Calculated properties

When thermal ALD of WSi$_2$ on Si-terminated tetragonal WSi$_2$(112) using WCl$_6$, SiCl$_4$ and H$_2$ in sequence (doses: 10 Pa for 2 s then 100 Pa for 10 s then 100 Pa for 10 s, with 5 s purges) is calculated with a mean-field microkinetic model on r2SCAN+rVV10//rev-vdW-DF2 (worse than guessing on published processes) (remark: this model missed its lab check; some by-products' volatility is assumed; saturation is unsure, as dense layers rebuild the surface; no growth of WSi2, with solid WCl2 favoured; that may be false, as this functional puts deposition too far uphill; not yet steady), the net Si growth per cycle (100 °C) is -0.13 atoms/nm² and the net W growth per cycle (100 °C) is 0.00 atoms/nm².